Relaxed structures from a DFT study of these cases:
- (cyclopentadienyl)trimethoxohafnium adsorbed on a full inhibitor layer of (dimethylamino)trimethylsilane (bound by SiMe3(NMe2) + H* → SiC3H9* + C2H7N; 2.5 per nm²) on amorphous HfO2 with 6.7 OH per nm²
- the reaction O-H* + HfCp(OMe)3 → O-Hf(C5H5)(OMe)2* + MeOH (HfCp(OMe)3 = (cyclopentadienyl)trimethoxohafnium) at a full inhibitor layer of (dimethylamino)trimethylsilane (bound by SiMe3(NMe2) + H* → SiC3H9* + C2H7N; 2.5 per nm²) on amorphous HfO2 with 6.7 OH per nm²
- the reaction O-[C3H9Si]* + HfCp(OMe)3 → O-Hf(C5H5)(OMe)2* + [C3H9Si]OMe (HfCp(OMe)3 = (cyclopentadienyl)trimethoxohafnium) at a full inhibitor layer of (dimethylamino)trimethylsilane (bound by SiMe3(NMe2) + H* → SiC3H9* + C2H7N; 2.5 per nm²) on amorphous HfO2 with 6.7 OH per nm²
- the reaction O-H* + HfCp(OMe)3 → O-Hf(OMe)3* + CpH (HfCp(OMe)3 = (cyclopentadienyl)trimethoxohafnium) at a full inhibitor layer of (dimethylamino)trimethylsilane (bound by SiMe3(NMe2) + H* → SiC3H9* + C2H7N; 2.5 per nm²) on amorphous HfO2 with 6.7 OH per nm²
- (cyclopentadienyl)trimethoxohafnium adsorbed on a full inhibitor layer of (dimethylamino)trimethylsilane (bound by SiMe3(NMe2) + H* → SiC3H9* + C2H7N; 2.5 per nm²), less one molecule per cell, on amorphous HfO2 with 6.7 OH per nm²
- the reaction O-H* + HfCp(OMe)3 → O-Hf(C5H5)(OMe)2* + MeOH (HfCp(OMe)3 = (cyclopentadienyl)trimethoxohafnium) at a full inhibitor layer of (dimethylamino)trimethylsilane (bound by SiMe3(NMe2) + H* → SiC3H9* + C2H7N; 2.5 per nm²), less one molecule per cell, on amorphous HfO2 with 6.7 OH per nm²
- the reaction O-H* + HfCp(OMe)3 → O-Hf(OMe)3* + CpH (HfCp(OMe)3 = (cyclopentadienyl)trimethoxohafnium) at a full inhibitor layer of (dimethylamino)trimethylsilane (bound by SiMe3(NMe2) + H* → SiC3H9* + C2H7N; 2.5 per nm²), less one molecule per cell, on amorphous HfO2 with 6.7 OH per nm²
- the reaction O-[C3H9Si]* + HfCp(OMe)3 → O-Hf(C5H5)(OMe)2* + [C3H9Si]OMe (HfCp(OMe)3 = (cyclopentadienyl)trimethoxohafnium) at a full inhibitor layer of (dimethylamino)trimethylsilane (bound by SiMe3(NMe2) + H* → SiC3H9* + C2H7N; 2.5 per nm²), less one molecule per cell, on amorphous HfO2 with 6.7 OH per nm²

They can include metastable forms and reference structures, such as a clean host or a free molecule. Learned potentials proposed many of the starting structures, and made any amorphous part.

A slab (C17H52Hf29O66Si3), relaxed in r2SCAN+rVV10 with the first 49 atoms held:
167
Lattice="11.0452 0 0 -0.3012 10.8186 0 0 0 32.5" pbc="T T F"
H 3.936 6.808 6
O 4.147 7.473 6.655
H 0.503 1.544 7.021
H 2.618 3.776 7.005
O 1.034 0.885 7.479
O 1.971 3.436 7.627
H 6.892 8.544 7.691
O 1.544 9.102 7.869
O 9.528 8.735 8.066
Hf 3.057 7.979 8.209
H 4.377 10.627 8.22
O 2.018 6.307 8.3
O 4.565 9.685 8.312
O 6.901 8.257 8.61
Hf -0.088 9.996 8.559
O 10.165 4.413 8.75
Hf 2.333 1.742 8.914
O 4.261 1.958 8.916
Hf 1.026 4.792 8.981
H 6.879 6.044 8.958
O 9.872 0.572 9.287
O 6.962 5.309 9.578
O 7.571 2.533 9.751
Hf 8.725 8.243 9.782
O 1.72 0.124 9.932
Hf 5.617 9.168 10.042
O 1.548 3.061 10.13
Hf 8.717 4.309 10.109
O 3.958 7.954 10.117
Hf 5.618 2.347 10.356
O 9.403 6.454 10.389
O 10.53 9.066 10.431
O 5.564 0.263 10.567
Hf 8.797 1.012 10.78
O 7.66 9.826 10.836
O 0.983 5.385 10.872
O 5.046 4.194 10.951
O 6.887 7.56 10.973
O 9.74 2.813 11.216
Hf 6.206 5.764 11.69
O 1.466 8.172 11.661
Hf 0.733 10.249 11.7
Hf -0.152 6.857 11.828
Hf 0.517 3.438 11.92
O 7.726 4.499 11.956
O 4.279 2.079 12.061
O 6.846 1.814 12.203
Hf 3.387 7.977 12.179
O 5.192 9.052 12.168
O 9.963 0.186 12.263
O 4.171 6.123 12.344
O 0.998 1.494 12.354
Hf 5.179 0.306 12.639
O 10.281 5.045 12.591
O 2.782 10.191 12.565
Hf 4.033 3.954 12.808
O 9.4 8.105 12.807
Hf 7.371 8.682 12.761
O 2.063 4.023 13.158
O 6.741 6.882 13.471
O 6.713 10.46 13.498
Hf 7.477 3.154 13.583
O 5.801 4.319 13.592
O 0.435 9.918 13.73
O 0.394 6.875 13.916
Hf 10.773 1.071 13.993
O -0.067 3.161 14.197
O 8.845 1.748 14.317
O 3.006 8.105 14.251
O 4.496 0.027 14.541
Hf 10.243 5.155 14.574
Hf 10.139 8.614 14.747
O 3.846 2.794 14.81
O 8.295 4.701 14.843
Hf 2.249 10.078 14.751
O 6.478 1.894 14.938
H 5.698 4.937 14.937
O 7.912 8.745 14.888
O 1.534 1.243 15.088
Hf 1.862 3.339 15.109
Hf 7.878 0.164 15.17
O 3.217 5.242 15.163
Hf 7.474 6.647 15.392
Hf 1.902 6.821 15.385
O 9.596 10.53 15.392
O 9.509 6.841 15.616
O 0.756 5.032 15.817
Hf 4.825 1.465 15.915
O 5.81 5.37 15.856
O 0.992 8.653 15.852
O 3.09 10.806 16.659
O 6.6 0.23 16.829
Hf 4.159 4.892 16.945
O 2.552 3.434 17.172
O 7.014 7.281 17.2
H -0.041 1.648 17.282
O 2.852 6.577 17.269
H 2.808 0.046 17.421
O 5.1 2.978 17.421
H 10.459 3.333 17.497
H 6.007 3.079 17.732
H 6.276 6.913 17.703
H 4.823 8.702 17.715
H 8.376 8.911 17.799
H 0.142 6.594 17.874
H 10.665 8.287 17.903
C -0.057 2.501 17.97
H 2.643 7.05 18.089
H 7.647 3.724 18.295
H 8.95 10.532 18.28
Si 6.478 10.401 18.361
Si 1.668 2.976 18.507
C -0.09 7.442 18.528
C 8.217 9.742 18.483
H 8.245 5.345 18.567
O 5.061 5.594 18.609
C 5.076 9.212 18.646
H 10.408 2.197 18.847
C 7.725 4.512 19.05
H 4.184 9.744 18.985
H 1.982 0.564 19.114
H 3.536 1.436 19.126
H 10.096 7.158 19.15
H 1.101 5.262 19.314
O 1.04 7.786 19.312
C 2.471 1.511 19.359
H 5.307 8.452 19.391
H 7.463 1.709 19.47
H 8.424 9.372 19.492
C 6.673 0.966 19.616
H 5.715 1.486 19.595
C 1.626 4.394 19.712
H 8.372 4.125 19.844
Si 6.126 5.187 19.783
H 2.636 4.716 19.984
H 7.208 7.391 20.164
H 2.383 1.61 20.445
H 4.734 3.221 20.438
H 9.658 0.585 20.483
H 6.798 0.556 20.623
H 1.124 4.079 20.632
C 6.672 6.67 20.786
O -0.026 10.244 20.794
C 5.298 3.993 20.965
Hf 1.047 8.665 21.066
C 10.421 0.389 21.243
H 10.459 5.97 21.217
H 5.83 7.177 21.262
O 2.846 9.297 21.275
H 4.364 0.121 21.449
H 10.94 1.331 21.461
H 6.019 3.495 21.617
H 4.594 4.537 21.603
H 7.349 6.336 21.58
H 4.859 9.371 21.665
C 10.846 6.664 21.948
C 3.938 9.932 21.861
H 9.909 0.063 22.159
H 9.174 8.109 22.197
H 1.864 5.899 22.305
C 1.099 6.63 22.519
C 10.171 7.791 22.464
H 3.81 10.018 22.947
C 1.213 7.729 23.404
C 0.001 8.452 23.364
H -0.217 9.358 23.91
H 2.088 7.984 23.983

A slab (C17H52Hf29O66Si3), relaxed in r2SCAN+rVV10 with the first 49 atoms held:
167
Lattice="11.0452 0 0 -0.3012 10.8186 0 0 0 32.5" pbc="T T F"
H 3.936 6.808 6
O 4.147 7.473 6.655
H 0.503 1.544 7.021
H 2.618 3.776 7.005
O 1.034 0.885 7.479
O 1.971 3.436 7.627
H 6.892 8.544 7.691
O 1.544 9.102 7.869
O 9.528 8.735 8.066
Hf 3.057 7.979 8.209
H 4.377 10.627 8.22
O 2.018 6.307 8.3
O 4.565 9.685 8.312
O 6.901 8.257 8.61
Hf -0.088 9.996 8.559
O 10.165 4.413 8.75
Hf 2.333 1.742 8.914
O 4.261 1.958 8.916
Hf 1.026 4.792 8.981
H 6.879 6.044 8.958
O 9.872 0.572 9.287
O 6.962 5.309 9.578
O 7.571 2.533 9.751
Hf 8.725 8.243 9.782
O 1.72 0.124 9.932
Hf 5.617 9.168 10.042
O 1.548 3.061 10.13
Hf 8.717 4.309 10.109
O 3.958 7.954 10.117
Hf 5.618 2.347 10.356
O 9.403 6.454 10.389
O 10.53 9.066 10.431
O 5.564 0.263 10.567
Hf 8.797 1.012 10.78
O 7.66 9.826 10.836
O 0.983 5.385 10.872
O 5.046 4.194 10.951
O 6.887 7.56 10.973
O 9.74 2.813 11.216
Hf 6.206 5.764 11.69
O 1.466 8.172 11.661
Hf 0.733 10.249 11.7
Hf -0.152 6.857 11.828
Hf 0.517 3.438 11.92
O 7.726 4.499 11.956
O 4.279 2.079 12.061
O 6.846 1.814 12.203
Hf 3.387 7.977 12.179
O 5.192 9.052 12.168
O 9.964 0.185 12.264
O 4.173 6.124 12.347
O 0.997 1.494 12.352
Hf 5.183 0.308 12.647
O 10.281 5.042 12.593
O 2.784 10.197 12.573
Hf 4.036 3.954 12.812
O 9.4 8.105 12.804
Hf 7.374 8.683 12.757
O 2.064 4.02 13.155
O 6.744 6.884 13.475
O 6.72 10.459 13.488
Hf 7.477 3.153 13.582
O 5.802 4.321 13.604
O 0.439 9.913 13.729
O 0.387 6.872 13.911
Hf 10.777 1.07 13.993
O -0.064 3.159 14.203
O 2.999 8.102 14.243
O 8.847 1.75 14.322
Hf 10.235 5.152 14.578
O 4.207 10.816 14.56
Hf 10.137 8.611 14.747
Hf 2.252 10.081 14.749
O 3.846 2.78 14.804
O 8.288 4.703 14.845
O 6.464 1.873 14.901
O 7.915 8.751 14.885
H 5.726 4.923 14.955
O 1.544 1.232 15.078
Hf 1.865 3.343 15.109
Hf 7.883 0.16 15.164
O 3.208 5.222 15.157
Hf 7.466 6.666 15.397
Hf 1.896 6.816 15.366
O 9.603 10.529 15.388
O 9.502 6.841 15.615
O 0.753 5.033 15.82
O 0.983 8.635 15.85
Hf 4.829 1.467 15.915
O 5.827 5.37 15.873
O 3.373 0.016 16.688
O 6.649 0.273 16.848
Hf 4.167 4.887 16.939
O 2.564 3.448 17.161
O 2.907 6.629 17.211
O 6.939 7.373 17.172
H 2.72 0.198 17.37
H 0.348 1.255 17.377
H 10.478 2.77 17.408
O 5.147 2.993 17.378
H 6.043 3.111 17.711
H 6.353 6.871 17.748
C 0.121 2.138 17.981
H 2.907 7.141 18.023
H 8.36 8.941 18.002
H 0.319 9.735 17.967
H 9.149 10.541 18.028
Si 6.717 10.741 18.436
Si 1.649 3.068 18.511
H 5.19 8.827 18.525
H 1.876 9.066 18.464
C 8.382 9.916 18.495
H 0.54 5.261 18.682
O 4.853 5.534 18.702
H 0.367 8.195 18.832
C 0.828 9.189 18.765
H 10.646 1.801 18.884
H 7.821 2.237 18.933
C 5.334 9.72 19.137
H 4.4 10.288 19.139
H 2.705 0.968 19.368
C 7.143 1.519 19.408
C 1.148 4.65 19.355
H 8.692 9.769 19.534
C 2.712 2.028 19.636
H 6.17 1.993 19.554
H 3.746 2.378 19.621
H 2.021 5.238 19.646
H 7.004 7.498 19.816
O 0.749 9.877 19.972
H 7.558 5.885 20.243
H 3.588 7.965 20.161
H 5.542 9.41 20.163
H 0.57 4.439 20.259
Si 5.091 5.936 20.272
H 7.556 1.31 20.399
C 6.809 6.649 20.473
H 2.344 2.083 20.664
C 3.777 7.147 20.859
H 9.629 7.878 20.942
H 9.523 2.894 21.003
H 2.828 6.638 21.047
H 5.684 3.657 21.094
H 3.968 3.994 21.358
C 4.968 4.433 21.377
O 10.781 1.341 21.471
H 6.977 6.971 21.505
Hf 0.309 10.447 21.742
H 3.903 10.703 21.718
H 4.086 7.606 21.803
C 9.904 2.346 21.873
C 9.851 8.399 21.861
H 8.204 9.891 21.997
H 9.04 1.935 22.414
H 5.183 4.717 22.411
C 9.102 9.459 22.416
O 2.315 0.08 22.508
H 10.407 3.063 22.533
H 0.693 7.426 22.544
C 3.695 0.213 22.631
C -0.08 8.163 22.705
H 3.964 1.261 22.811
H 3.769 10.433 23.47
C 9.75 9.881 23.606
C -0.152 9.07 23.79
H 9.427 10.682 24.254
H 0.564 9.157 24.592

A slab (C17H52Hf29O66Si3), relaxed in r2SCAN+rVV10 with the first 49 atoms held:
167
Lattice="11.0452 0 0 -0.3012 10.8186 0 0 0 32.5" pbc="T T F"
H 3.936 6.808 6
O 4.147 7.473 6.655
H 0.503 1.544 7.021
H 2.618 3.776 7.005
O 1.034 0.885 7.479
O 1.971 3.436 7.627
H 6.892 8.544 7.691
O 1.544 9.102 7.869
O 9.528 8.735 8.066
Hf 3.057 7.979 8.209
H 4.377 10.627 8.22
O 2.018 6.307 8.3
O 4.565 9.685 8.312
O 6.901 8.257 8.61
Hf -0.088 9.996 8.559
O 10.165 4.413 8.75
Hf 2.333 1.742 8.914
O 4.261 1.958 8.916
Hf 1.026 4.792 8.981
H 6.879 6.044 8.958
O 9.872 0.572 9.287
O 6.962 5.309 9.578
O 7.571 2.533 9.751
Hf 8.725 8.243 9.782
O 1.72 0.124 9.932
Hf 5.617 9.168 10.042
O 1.548 3.061 10.13
Hf 8.717 4.309 10.109
O 3.958 7.954 10.117
Hf 5.618 2.347 10.356
O 9.403 6.454 10.389
O 10.53 9.066 10.431
O 5.564 0.263 10.567
Hf 8.797 1.012 10.78
O 7.66 9.826 10.836
O 0.983 5.385 10.872
O 5.046 4.194 10.951
O 6.887 7.56 10.973
O 9.74 2.813 11.216
Hf 6.206 5.764 11.69
O 1.466 8.172 11.661
Hf 0.733 10.249 11.7
Hf -0.152 6.857 11.828
Hf 0.517 3.438 11.92
O 7.726 4.499 11.956
O 4.279 2.079 12.061
O 6.846 1.814 12.203
Hf 3.387 7.977 12.179
O 5.192 9.052 12.168
O 9.964 0.185 12.263
O 4.172 6.123 12.343
O 0.996 1.495 12.352
Hf 5.183 0.308 12.648
O 10.28 5.042 12.591
O 2.783 10.197 12.573
Hf 4.036 3.954 12.812
O 9.4 8.106 12.802
Hf 7.374 8.681 12.758
O 2.064 4.02 13.156
O 6.744 6.881 13.474
O 6.721 10.459 13.488
Hf 7.476 3.153 13.582
O 5.801 4.317 13.605
O 0.437 9.913 13.728
O 0.388 6.87 13.908
Hf 10.776 1.069 13.994
O -0.065 3.158 14.204
O 3 8.101 14.24
O 8.847 1.749 14.324
Hf 10.235 5.152 14.576
O 4.206 10.814 14.56
Hf 10.137 8.61 14.746
Hf 2.251 10.08 14.749
O 3.844 2.778 14.811
O 8.288 4.703 14.843
O 6.464 1.87 14.901
O 7.915 8.749 14.883
H 5.727 4.918 14.962
O 1.542 1.231 15.077
Hf 1.864 3.343 15.109
Hf 7.882 0.159 15.165
O 3.211 5.224 15.156
Hf 7.466 6.665 15.396
Hf 1.898 6.815 15.364
O 9.602 10.527 15.388
O 9.501 6.841 15.614
O 0.752 5.035 15.817
O 0.983 8.632 15.845
Hf 4.83 1.462 15.916
O 5.83 5.364 15.878
O 3.368 0.017 16.686
O 6.644 0.267 16.848
Hf 4.166 4.883 16.941
O 2.548 3.462 17.162
O 2.907 6.627 17.213
O 6.934 7.383 17.164
H 2.715 0.2 17.368
H 0.35 1.262 17.392
H 10.458 2.764 17.413
O 5.129 2.983 17.386
H 6.354 6.878 17.744
H 6.006 3.089 17.768
H 0.314 9.709 17.945
C 0.11 2.145 17.99
H 2.898 7.133 18.028
H 8.364 8.942 18.031
H 9.127 10.555 18.058
H 1.886 9.054 18.412
Si 6.689 10.724 18.439
Si 1.628 3.099 18.512
H 5.16 8.803 18.504
C 8.365 9.92 18.52
H 0.516 5.296 18.639
O 4.86 5.525 18.704
C 0.847 9.187 18.744
H 10.64 1.805 18.895
H 0.389 8.194 18.857
H 7.755 2.231 18.964
C 5.299 9.695 19.119
H 4.366 10.265 19.113
C 1.11 4.692 19.33
H 2.729 1.03 19.379
C 7.084 1.497 19.426
H 6.101 1.952 19.566
H 1.976 5.282 19.636
H 8.666 9.785 19.564
C 2.699 2.088 19.656
H 3.721 2.471 19.654
H 7.001 7.55 19.809
O 0.807 9.913 19.929
H 7.608 5.927 20.11
H 5.496 9.384 20.147
H 0.511 4.487 20.223
H 3.577 7.902 20.222
Si 5.146 5.917 20.269
H 7.488 1.287 20.42
C 6.857 6.659 20.422
H 2.313 2.127 20.678
H 9.651 7.911 20.817
C 3.823 7.09 20.91
H 9.507 2.799 21.085
H 5.826 3.653 21.071
H 2.904 6.542 21.132
H 4.109 3.937 21.385
C 5.095 4.407 21.373
O 10.8 1.274 21.545
H 7.069 6.922 21.463
H 4.298 0.174 21.729
Hf 0.387 10.402 21.732
H 4.15 7.556 21.846
C 9.936 8.35 21.762
C 9.873 2.23 21.949
H 8.313 9.827 22.135
H 0.811 7.318 22.228
H 9.004 1.767 22.438
H 5.332 4.7 22.4
O 2.391 0.059 22.486
C 0.056 8.038 22.507
C 9.232 9.357 22.456
C 3.759 0.212 22.684
H 10.323 2.938 22.656
H 3.972 1.177 23.158
H 3.85 10.236 23.332
C 9.959 9.672 23.634
C 0.061 8.845 23.669
H 0.83 8.859 24.428
H 9.684 10.412 24.372

A slab (C9H38Hf28O63Si3), relaxed in r2SCAN+rVV10 with the first 49 atoms held:
141
Lattice="11.0452 0 0 -0.3012 10.8186 0 0 0 30" pbc="T T F"
H 3.936 6.808 6
O 4.147 7.473 6.655
H 0.503 1.544 7.021
H 2.618 3.776 7.005
O 1.034 0.885 7.479
O 1.971 3.436 7.627
H 6.892 8.544 7.691
O 1.544 9.102 7.87
O 9.528 8.735 8.066
Hf 3.057 7.979 8.209
H 4.377 10.627 8.22
O 2.018 6.307 8.3
O 4.565 9.685 8.312
O 6.901 8.257 8.61
Hf -0.088 9.996 8.559
O 10.165 4.413 8.75
Hf 2.333 1.742 8.914
O 4.261 1.958 8.916
Hf 1.026 4.792 8.981
H 6.879 6.044 8.958
O 9.872 0.572 9.287
O 6.962 5.309 9.578
O 7.571 2.533 9.751
Hf 8.725 8.243 9.782
O 1.72 0.124 9.932
Hf 5.617 9.168 10.042
O 1.548 3.061 10.13
Hf 8.717 4.309 10.109
O 3.958 7.954 10.117
Hf 5.618 2.347 10.356
O 9.403 6.454 10.389
O 10.53 9.066 10.431
O 5.564 0.263 10.567
Hf 8.797 1.012 10.78
O 7.66 9.826 10.836
O 0.983 5.385 10.872
O 5.046 4.194 10.951
O 6.887 7.56 10.973
O 9.74 2.813 11.216
Hf 6.206 5.764 11.69
O 1.466 8.172 11.661
Hf 0.733 10.249 11.7
Hf -0.152 6.857 11.828
Hf 0.517 3.438 11.92
O 7.726 4.499 11.956
O 4.279 2.079 12.061
O 6.846 1.814 12.203
Hf 3.387 7.977 12.179
O 5.192 9.052 12.168
O 9.961 0.182 12.264
O 4.172 6.122 12.345
O 0.994 1.492 12.351
Hf 5.176 0.304 12.643
O 10.287 5.045 12.596
O 2.785 10.194 12.568
Hf 4.037 3.958 12.809
O 9.403 8.102 12.799
Hf 7.379 8.695 12.753
O 2.068 4.002 13.154
O 6.738 6.891 13.469
O 6.708 10.463 13.494
Hf 7.489 3.145 13.582
O 5.808 4.311 13.588
O 0.439 9.914 13.733
O 0.383 6.883 13.922
Hf 10.777 1.069 13.994
O -0.067 3.162 14.205
O 2.995 8.108 14.245
O 8.85 1.739 14.312
O 4.497 0.021 14.555
Hf 10.236 5.16 14.581
O 8.295 4.694 14.83
Hf 10.137 8.61 14.753
Hf 2.249 10.081 14.758
O 6.484 1.886 14.94
O 3.863 2.804 14.855
H 5.762 4.865 14.926
O 7.933 8.763 14.861
O 1.544 1.241 15.083
Hf 1.862 3.343 15.11
O 3.213 5.236 15.131
Hf 7.889 0.149 15.169
Hf 7.444 6.662 15.373
Hf 1.898 6.827 15.381
O 9.61 10.533 15.399
O 9.48 6.842 15.624
O 0.76 5.043 15.817
Hf 4.844 1.454 15.931
O 5.86 5.301 15.852
O 0.987 8.644 15.871
O 3.376 0.001 16.682
O 6.648 0.216 16.848
Hf 4.181 4.859 16.891
O 6.763 7.479 17.034
O 2.538 3.457 17.168
O 2.926 6.594 17.214
H -0.014 1.645 17.26
H 2.739 0.156 17.386
H 10.371 3.293 17.416
O 5.104 2.954 17.451
H 6.125 7.003 17.583
H 6.002 3.041 17.79
C 10.949 2.515 17.92
H 8.33 8.783 17.946
H 3.035 7.13 18.002
H 7.636 4.113 18.099
H 9.113 10.375 18.111
Si 6.668 10.574 18.425
Si 1.58 3.117 18.488
O 5.009 5.66 18.547
C 8.325 9.722 18.5
H 8.24 5.682 18.585
H 5.071 8.677 18.571
H 10.376 2.198 18.798
H 0.913 5.444 18.934
H 4.302 10.228 18.923
H 7.911 1.971 19.039
C 7.726 4.789 18.955
C 5.205 9.632 19.08
H 1.989 0.763 19.233
H 3.471 1.731 19.33
C 7.161 1.298 19.462
C 2.39 1.749 19.485
C 1.41 4.662 19.512
H 8.577 9.506 19.543
H 6.23 1.852 19.586
H 8.381 4.31 19.687
Si 6.1 5.337 19.73
H 2.384 5.042 19.833
H 6.962 7.629 20.106
H 5.305 9.45 20.151
H 4.853 3.269 20.364
H 0.817 4.468 20.41
H 7.503 1.026 20.465
H 2.214 1.89 20.555
C 6.503 6.86 20.728
C 5.347 4.083 20.896
H 5.615 7.283 21.202
H 4.589 4.576 21.512
H 7.213 6.602 21.52
H 6.087 3.645 21.57

A slab (C9H38Hf28O63Si3), relaxed in r2SCAN+rVV10 with the first 49 atoms held:
141
Lattice="11.0452 0 0 -0.3012 10.8186 0 0 0 30" pbc="T T F"
H 3.936 6.808 6
O 4.147 7.473 6.655
H 0.503 1.544 7.021
H 2.618 3.776 7.005
O 1.034 0.885 7.479
O 1.971 3.436 7.627
H 6.892 8.544 7.691
O 1.544 9.102 7.87
O 9.528 8.735 8.066
Hf 3.057 7.979 8.209
H 4.377 10.627 8.22
O 2.018 6.307 8.3
O 4.565 9.685 8.312
O 6.901 8.257 8.61
Hf -0.088 9.996 8.559
O 10.165 4.413 8.75
Hf 2.333 1.742 8.914
O 4.261 1.958 8.916
Hf 1.026 4.792 8.981
H 6.879 6.044 8.958
O 9.872 0.572 9.287
O 6.962 5.309 9.578
O 7.571 2.533 9.751
Hf 8.725 8.243 9.782
O 1.72 0.124 9.932
Hf 5.617 9.168 10.042
O 1.548 3.061 10.13
Hf 8.717 4.309 10.109
O 3.958 7.954 10.117
Hf 5.618 2.347 10.356
O 9.403 6.454 10.389
O 10.53 9.066 10.431
O 5.564 0.263 10.567
Hf 8.797 1.012 10.78
O 7.66 9.826 10.836
O 0.983 5.385 10.872
O 5.046 4.194 10.951
O 6.887 7.56 10.973
O 9.74 2.813 11.216
Hf 6.206 5.764 11.69
O 1.466 8.172 11.661
Hf 0.733 10.249 11.7
Hf -0.152 6.857 11.828
Hf 0.517 3.438 11.92
O 7.726 4.499 11.956
O 4.279 2.079 12.061
O 6.846 1.814 12.203
Hf 3.387 7.977 12.179
O 5.192 9.052 12.168
O 9.96 0.181 12.267
O 4.173 6.119 12.344
O 0.993 1.491 12.354
Hf 5.181 0.306 12.642
O 10.288 5.045 12.594
O 2.783 10.19 12.566
Hf 7.382 8.695 12.748
Hf 4.041 3.964 12.805
O 9.402 8.101 12.79
O 2.076 3.986 13.154
O 6.737 6.888 13.47
O 6.711 10.463 13.48
Hf 7.485 3.142 13.587
O 5.804 4.304 13.595
O 0.438 9.913 13.736
O 0.373 6.893 13.922
Hf 10.782 1.067 14.001
O -0.071 3.162 14.209
O 2.995 8.102 14.242
O 8.852 1.735 14.313
O 4.496 0.018 14.549
Hf 10.221 5.165 14.575
O 8.283 4.689 14.829
Hf 10.135 8.604 14.751
O 7.94 8.768 14.844
Hf 2.251 10.07 14.759
O 6.475 1.873 14.923
O 3.869 2.814 14.941
H 5.765 4.836 14.968
O 1.542 1.242 15.095
Hf 1.858 3.347 15.118
O 3.217 5.229 15.137
Hf 7.896 0.142 15.155
Hf 7.414 6.665 15.37
Hf 1.901 6.817 15.384
O 9.612 10.531 15.413
O 9.454 6.841 15.625
O 0.76 5.057 15.778
Hf 4.858 1.423 15.947
O 5.863 5.266 15.891
O 0.988 8.635 15.873
O 3.1 10.768 16.679
O 6.694 0.237 16.854
Hf 4.162 4.803 16.911
O 6.611 7.583 16.928
O 2.434 3.489 17.197
O 2.901 6.545 17.238
H 2.767 0.093 17.388
O 5.014 2.879 17.508
H 5.987 7.105 17.486
H 10.28 3.672 17.625
H 0.849 0.907 17.764
H 3.009 7.095 18.016
H 7.672 2.673 18.142
H 5.78 2.962 18.082
H 9.018 9.915 18.242
H -0.037 5.123 18.302
C 10.901 4.046 18.443
H 7.711 8.739 18.42
Si 7.144 0.222 18.457
Si 1.504 3.188 18.544
H 9.078 1.735 18.561
H 7.983 4.826 18.551
O 4.999 5.54 18.574
C 1.199 1.348 18.703
C 8.014 1.855 18.784
H 8.078 6.567 18.776
C 8.085 9.699 18.775
H 2.095 0.819 19.043
H 4.719 9.989 19.132
C 7.799 5.633 19.264
H 4.935 0.918 19.353
H 10.348 3.871 19.37
C 5.585 0.045 19.465
H 0.428 1.164 19.457
H 7.942 2.19 19.822
Si 6.023 5.655 19.848
H 8.326 9.629 19.84
C 2.429 3.782 20.044
H 2.624 4.857 20.013
H 3.39 3.274 20.132
H 8.479 5.478 20.106
H 5.901 8.11 20.104
H 5.503 10.744 20.528
H 5.806 3.253 20.554
C 5.69 7.256 20.75
H 1.854 3.572 20.95
C 5.789 4.23 21.044
H 4.649 7.326 21.076
H 4.848 4.307 21.591
H 6.323 7.351 21.637
H 6.6 4.237 21.778
